Crystal  Space group  Theory  Result
orthorhombic CdTbCsTe3  #63  r²SCAN+rVV10 and r²SCAN  α_e 1.79; binding energy of the electron polaron 29 meV; electron effective mass including polaronic renormalisation 0.77 m_e; Fröhlich α (holes) 1.67; polaron binding energy for holes 27 meV; hole polaron effective mass 0.62 m_e
tetragonal SnZn2Se4  #82  r²SCAN+rVV10 and r²SCAN  α_e 0.383; binding energy of the electron polaron 9.8 meV; electron effective mass including polaronic renormalisation 0.16 m_e; Fröhlich α (holes) 0.734; polaron binding energy for holes 19 meV; hole polaron effective mass 0.59 m_e
monoclinic Y15LaO24  #5  r²SCAN  α_e 2.00; binding energy of the electron polaron 148 meV; electron effective mass including polaronic renormalisation 0.87 m_e; average LO phonon energy 72 meV
CaMg2As2  P-3m1  r²SCAN  α_e 0.912; binding energy of the electron polaron 30 meV; electron effective mass including polaronic renormalisation 0.50 m_e; Fröhlich α (holes) 0.784; polaron binding energy for holes 26 meV; hole polaron effective mass 0.40 m_e
monoclinic Ag2VO6P  #12  r²SCAN  α_e 9.89; Fröhlich α (holes) 7.52; average LO phonon energy 36 meV
GeS  P212121  r²SCAN  α_e 0.835; binding energy of the electron polaron 25 meV; Fröhlich α (holes) 1.08; polaron binding energy for holes 33 meV; hole polaron effective mass 1.1 m_e; average LO phonon energy 30 meV
elpasolite ScNaCs2F6  #225  r²SCAN  α_e 17.5; average LO phonon energy 41 meV
orthorhombic NbLaSr2N4  #31  r²SCAN  α_e 1.70; binding energy of the electron polaron 99 meV; electron effective mass including polaronic renormalisation 1.3 m_e; average LO phonon energy 57 meV
ferroelectric TaLiO3  -  r²SCAN  α_e 3.09; binding energy of the electron polaron 269 meV; electron effective mass including polaronic renormalisation 3.1 m_e; average LO phonon energy 83 meV
trigonal Al2InF9  #150  r²SCAN  α_e 3.80; binding energy of the electron polaron 259 meV; electron effective mass including polaronic renormalisation 1.7 m_e; Fröhlich α (holes) 10.6; average LO phonon energy 65 meV
YBi3V4O16  C222  r²SCAN  α_e 5.83; Fröhlich α (holes) 4.16; polaron binding energy for holes 213 meV; average LO phonon energy 49 meV
cubic Th3P4  #220  r²SCAN  α_e 0.267; binding energy of the electron polaron 9.6 meV; electron effective mass including polaronic renormalisation 0.33 m_e; average LO phonon energy 36 meV
monoclinic CsNbP2O8  #12  r²SCAN  α_e 5.19; binding energy of the electron polaron 345 meV; Fröhlich α (holes) 9.51; average LO phonon energy 66 meV
monoclinic BiNdBa2O6  #12  r²SCAN  α_e 1.99; binding energy of the electron polaron 104 meV; electron effective mass including polaronic renormalisation 0.62 m_e; Fröhlich α (holes) 4.65; polaron binding energy for holes 252 meV; average LO phonon energy 51 meV
tetragonal Sc2Ba3O5Se  #123  r²SCAN  α_e 2.46; binding energy of the electron polaron 120 meV; electron effective mass including polaronic renormalisation 1.0 m_e; average LO phonon energy 47 meV
Tb2S3  Pnma  r²SCAN  α_e 1.02; binding energy of the electron polaron 37 meV; electron effective mass including polaronic renormalisation 0.45 m_e; average LO phonon energy 35 meV